Formula  Space group  Method  Result
L12-ordered Fe3Pt  -  Meep, on r2SCAN  wire-grid polarizer extinction ratio at 365 nm 30.9 dB; optical transmission through the wire-grid polarizer (WGP) at 365 nm 68 %
BaPb3  R-3m, No. 166  DFT-r2SCAN  shear modulus 16 GPa; elastic modulus 42 GPa
YSc2N3  P-3m1, No. 164  Boltzmann equation in r2SCAN  directionally averaged lattice thermal conductivity κ_L at room temperature from the r2SCAN phonon BTE 15.89 W/(m·K); worst-direction phonon thermal conductivity k_ph at room temperature (Boltzmann transport, r2SCAN) 14.85 W/(m·K); κ_ph anisotropy ratio (max/min, 300 K, r2SCAN-BTE) 1.11; average phonon broadening relative to mode frequency at room temperature from the BTE with the r2SCAN functional 1.70 %; wave-like tunneling fraction of the lattice thermal conductivity at room temperature from the Boltzmann transport equation with r2SCAN 2.64 %
Bi2ScS4Cl  C2/m, No. 12  strained cells' levels (r2SCAN, without spin-orbit coupling)  CBM deformation potential E_def 1.8 eV